First-principles data

Nb₂VRu₆Zn₃ (Immm) by HSE06 hybrid DFT -> volume 14.0 Å³/atom
Mg₁₅Rh₃CuHg₂ (C2/m) by r2SCAN meta-GGA -> volume 19.7 Å³/atom
La₂Sc₂BiSb (I4mm) by DFT (PBEsol) -> volume 28.3 Å³/atom
MgZrN₂ (I4₁/amd) by HSE06 hybrid DFT -> volume 11.3 Å³/atom
V2WSi2 (P4/mbm) by r2SCAN meta-GGA -> volume 13.4 Å³/atom
Al₃In₅P₂Sb₆ (Pm) by PET-OMat-S (machine-learned potential) -> volume 31.4 Å³/atom
Rb₂PbCd₂Se₄ (C2/m) by HSE06 hybrid DFT -> volume 31.9 Å³/atom
Pb₃Sn₂SeTe₄ (I4/mmm) by DFT (PBEsol) -> volume 31.5 Å³/atom
ZrNbIr₁₀ (C2/m) by r2SCAN meta-GGA -> volume 14.9 Å³/atom
Ca₁₀LiIn (P-1) by DFT (PBEsol) -> volume 36.6 Å³/atom
TaMo2WSe8 (Pmm2) by r²SCAN+D3(BJ) -> volume 20.8 Å³/atom
Ta₃Ga₂N (P4₁32) by r²SCAN+rVV10 -> volume 14.1 Å³/atom
monoclinic NiCo2Se4 (C2/m) by DFT (PBEsol) -> volume 15.6 Å³/atom
Be₂Cd₃SSe₄ (Imm2) by DFT (PBEsol) -> volume 22.5 Å³/atom
HgAl₂Te₂Se₂ (P1) by r2SCAN meta-GGA -> volume 29.6 Å³/atom
Mg₄ZnSTe₃Se (P1) by SevenNet-l3i5 (machine-learned potential) -> volume 29.6 Å³/atom